| crystal | space group | functional | lowest optical phonon frequency at Γ (imaginary shown as negative) [cm-1] |
|---|---|---|---|
| Ba2Sr3Pd | Immm, orthorhombic | PBEsol | 29.90 |